Within DFT-PBEsol, RuAgCu₂(112̄0) [No. 156] (8.0 Å film) (remark: doubtful) is found to have a largest atomic spin magnetic moment of 0.324 μB.
K₃NaFe₂O₈ [No. 164] was studied in LDA+U, where its largest atomic spin magnetic moment equals 1.512 μB.